Computed values

Q: What does AM05 give for Au$_3$YSi$_2$ (space group P6/mmm, no. 191)?
A: The density of states within about 0.2 eV of the Fermi level is 0.411 states/eV per atom.

Task: estimate the GFN1-xTB (tight binding) result for NbMoWSSe5 (space group Cm) (+3.6% biaxial strain in the (001) plane, other dimensions held) (remark: doubtful: the average over energy may be far from the value at the Fermi level itself, and can even change the other way).
Answer: density of states within about 0.2 eV of the Fermi level 0.664 states/eV per atom

Task: estimate the GGA-PBEsol result for Hf2Ge (space group I4/mcm) (+3% uniaxial strain along [110]).
Answer: density of states within about 0.2 eV of the Fermi level 0.419 states/eV per atom and uniaxial stress, positive in tension 5.972 GPa

Task: estimate the DFT-LDA result for germanium monoselenide (space group P6$_3$/mmc, no. 194) (under 2 GPa pressure).
Answer: density of states within about 0.2 eV of the Fermi level 0.162 states/eV per atom and mean Fermi velocity 6.622 10⁵ m/s

Q: What does DFT-LDA give for Hf2CrIr2CuGa2 (space group P-4m2)?
A: The density of states within about 0.2 eV of the Fermi level is 0.536 states/eV per atom, the spin polarisation near the Fermi level is -46.60 % and the largest spin moment on one atom is 1.409 μB.

Q: What does GGA-PBEsol give for NiPtMoV (space group Pmmm, no. 47)?
A: The density of states within about 0.2 eV of the Fermi level is 0.898 states/eV per atom and the mean Fermi velocity is 3.260 10⁵ m/s.

Q: What does r2SCAN meta-GGA give for Lu3InC (space group Pm-3m) (-0.8% biaxial strain in the (110) plane)?
A: The density of states within about 0.2 eV of the Fermi level is 0.095 states/eV per atom, the energy relative to the unstrained cell is 2.395 meV/atom and the mean in-plane stress, positive in tension is -1.850 GPa.

Task: estimate the GGA-PBEsol result for IrFe$_3$Si$_4$ (space group R3, no. 146).
Answer: density of states within about 0.2 eV of the Fermi level 0.709 states/eV per atom, spin polarisation near the Fermi level 32.79 %, shear modulus (Hill average) 111.2 GPa, Young's modulus (Hill average) 288.1 GPa, elastic constant C11 382.4 GPa and elastic constant C12 154.5 GPa

Task: estimate the SOGGA result for FeZr$_2$Hf$_4$As$_2$ (space group Amm2, no. 38) (uniaxial strain ∥ [010]: -2%).
Answer: density of states within about 0.2 eV of the Fermi level 0.893 states/eV per atom, energy relative to the unstrained cell 4.445 meV/atom and uniaxial stress, positive in tension -3.543 GPa

Task: estimate the r2SCAN+rVV10 result for ruthenium(IV) oxide (space group P4$_2$/mnm, no. 136) (-2% (001) biaxial strain).
Answer: density of states within about 0.2 eV of the Fermi level 0.476 states/eV per atom

Task: estimate the rVV10 result for cubic Laves phase Cr$_2$Nb.
Answer: density of states within about 0.2 eV of the Fermi level 1.193 states/eV per atom

Q: What does GGA-PBEsol give for Ga$_2$ZnBa (space group Cmcm, no. 63) (at the lattice parameters of SrZnGa$_2$)?
A: The density of states within about 0.2 eV of the Fermi level is 0.269 states/eV per atom.

Q: What does GGA-PBEsol give for Ta4Re (space group I4/m)?
A: The density of states within about 0.2 eV of the Fermi level is 0.794 states/eV per atom.

Task: estimate the r2SCAN+rVV10 result for tantalum(IV) sulfide (space group R-3m, no. 166) (uniaxial strain ∥ [11-20]: -1%).
Answer: density of states within about 0.2 eV of the Fermi level 0.488 states/eV per atom and mean Fermi velocity 5.430 10⁵ m/s

Task: estimate the DFT-LDA result for Ge$_2$Te$_3$ (space group P-31m, no. 162).
Answer: density of states within about 0.2 eV of the Fermi level 0.425 states/eV per atom

Task: estimate the r2SCAN meta-GGA result for Bi$_5$Ta$_3$In (space group P6/mmm, no. 191) (-3% (10-10) biaxial strain, out-of-plane dimension fixed).
Answer: density of states within about 0.2 eV of the Fermi level 0.487 states/eV per atom, energy relative to the unstrained cell 19.10 meV/atom and mean in-plane stress, positive in tension -3.844 GPa

Q: What does GGA-PBEsol give for Ni$_4$Ta$_3$ (space group I4/mmm, no. 139)?
A: The density of states within about 0.2 eV of the Fermi level is 0.514 states/eV per atom.

Q: What does GGA-PBEsol give for In4AuSb5 (space group R-3m) (on the lattice of In4GaSb5) (remark: doubtful)?
A: The density of states within about 0.2 eV of the Fermi level is 0.526 states/eV per atom.

Task: estimate the DFT-LDA result for rutile-type palladium(II) fluoride (initial symmetry Pnnm).
Answer: density of states within about 0.2 eV of the Fermi level 0.774 states/eV per atom and energy relative to the rutile structure 0.00 meV/atom

Q: What does r2SCAN meta-GGA give for Sn$_2$CuAg$_2$Pd (space group Immm, no. 71) (at the lattice parameters of NiAg$_2$CuSn$_2$)?
A: The density of states within about 0.2 eV of the Fermi level is 0.350 states/eV per atom.

Q: What does MS-B86bl give for Zn$_2$AgSc$_3$ (space group P-3m1, no. 164)?
A: The density of states within about 0.2 eV of the Fermi level is 0.746 states/eV per atom.

Task: estimate the GGA-PBEsol result for CuPt-ordered In$_2$AsSb (under 4 GPa pressure).
Answer: density of states within about 0.2 eV of the Fermi level 0.031 states/eV per atom

Q: What does optB86b-vdW+U+SOC give for Bi$_2$FeLa$_6$ (space group P-62m, no. 189) (at the lattice parameters of Y$_6$FeBi$_2$)?
A: The density of states within about 0.2 eV of the Fermi level is 1.374 states/eV per atom.

Q: What does GGA-PBEsol give for PdPt$_2$NiSi$_4$ (space group Pm, no. 6)?
A: The density of states within about 0.2 eV of the Fermi level is 0.282 states/eV per atom.

Task: estimate the HSEsol result for In$_2$Ga$_2$La$_2$O (space group I4/mmm, no. 139) (remark: doubtful: the average over energy may be far from the value at the Fermi level itself, and can even change the other way).
Answer: density of states within about 0.2 eV of the Fermi level 0.448 states/eV per atom

Q: What does HISS give for alpha-MoB2 (space group P6/mmm) (-1% uniaxial strain along [1-100])?
A: The density of states within about 0.2 eV of the Fermi level is 0.392 states/eV per atom, the mean Fermi velocity is 7.977 10⁵ m/s, the energy relative to the unstrained cell is 1.520 meV/atom and the uniaxial stress, positive in tension is -5.546 GPa.

Task: estimate the HSE06 hybrid DFT result for GaAl$_4$N$_4$As (space group I-4m2, no. 119) (uniaxial ε_[001] = +3%, ε$_⊥$ = 0).
Answer: density of states within about 0.2 eV of the Fermi level 0.084 states/eV per atom

Task: estimate the r2SCAN meta-GGA result for Pd$_3$Fe$_5$Cr$_2$ (space group P2/m, no. 10).
Answer: density of states within about 0.2 eV of the Fermi level 0.823 states/eV per atom, spin polarisation near the Fermi level -4.70 % and largest spin moment on one atom 3.140 μB

Task: estimate the r2SCAN meta-GGA result for CoIr$_2$W (space group I4/mmm, no. 139).
Answer: density of states within about 0.2 eV of the Fermi level 0.439 states/eV per atom, mean Fermi velocity 5.527 10⁵ m/s, spin polarisation near the Fermi level -3.82 %, shear modulus (Hill average) 171.9 GPa, Young's modulus (Hill average) 438.3 GPa and largest spin moment on one atom 1.765 μB

Q: What does rev-vdW-DF2 give for Ni$_5$CoSi$_3$ (space group I-4m2, no. 119)?
A: The density of states within about 0.2 eV of the Fermi level is 0.441 states/eV per atom.

Task: estimate the SCAN+rVV10 result for SnHg$_2$GeSb$_3$P (space group P1, no. 1) (under 4 GPa pressure).
Answer: density of states within about 0.2 eV of the Fermi level 0.032 states/eV per atom

Task: estimate the r2SCAN meta-GGA result for Hf3Pd2Al3 (space group P-62m) (on the lattice of Hf3Pd2In3).
Answer: density of states within about 0.2 eV of the Fermi level 0.580 states/eV per atom